First-principles data

compound  space group  case  observed  theory  result
Pt2NbSi3  No. 26  -  -  PET-OMat-S (machine-learned potential)  lowest zone-centre optic mode frequency (negative when imaginary) 31.59 1/cm
Mn3Ni3AsP2  P-6  +2.4% biaxial strain in the (0001) plane  -  SevenNet-0 (machine-learned potential)  elastic strain energy 8.954 meV atom⁻¹; mean biaxial stress (tension positive) 4.656 GPa
AlNi  No. 166  (0001) plane strained biaxially by +1.6%, remaining dimensions unchanged  -  PBE  mean nearest-neighbour (NN) spacing 2.525 angstrom; d_min(Al–first shell) 2.525 angstrom; longest Al bond length in the first coordination shell 2.775 angstrom
Ge3Si7  Cm  +1.5% shear strain between [001] and [010]  Si0.7Ge0.3 (alloy, amorphous): optical gap 1.5 eV (film, hydrogenated (a-SiGe:H), Tauc plot)  PBE0@PBE  theoretical bandgap 1.54 eV
Al2Ti4CO  No. 164  -  -  PBEsol  average volume per atom 13.2 Å^3/atom
CoLi2F5  No. 15  -  -  r²SCAN  largest local magnetic moment (spin contribution) 3.230 μB
NaCl-type RbBr  -  -  band gap 7.7 eV (single crystal)  GW (G0W0 from PBE)  theoretical smallest direct gap 6.830 eV
Al2Ga2GeO8  No. 12  under 6 GPa  -  PBEsol  effective mass of electrons 0.35 mₑ